First-principles data

r2SCAN+rVV10 predicts that the reaction SiHCl2* → SiCl2* + H* (decomposition of an adsorbed fragment; the group's H moves to a surface Ge atom that is bonded to its site, and its Si atom bonds to a surface Ge atom that is bonded to its site) at neighbouring atoms of two dimers in one row (Ge-SiHCl2 and Ge-H) on otherwise clean Ge(001)-2×1 (2.56 nm² cell) (remark: this method missed its lab check on barriers; the reference surface relaxed to a lower form) has an E$_{act}$ of 0.80 eV and an energy barrier of the reverse step of 0.65 eV.
rev-vdW-DF2//r2SCAN+rVV10 predicts that the etch step (*O)2SiF2 + Cl2(g) → (*O)SiClF2 + *OCl (Cl2 breaking the Si-O back bond; once the site has reacted with 1 HF) on amorphous SiO2 with 4.1 F per nm² (at a site where one Si atom starts bonded to F at 1.56, F at 1.57, O at 1.60, O at 1.60 Å, 1.45 nm² cell) (remark: r2SCAN+rVV10 missed its lab check on barriers; a lower path may exist; one patch of a glass that a learned potential made; one site of one small amorphous model; the surface is metastable, as it has a lower form) has an E$_a$ from the adsorbed state of 3.01 eV, an energy of the transition state relative to the isolated reactants of 2.76 eV, an E$_b$,rev of 1.45 eV and an overall activation barrier (maximum energy increase from any state to a subsequent one) of 3.01 eV.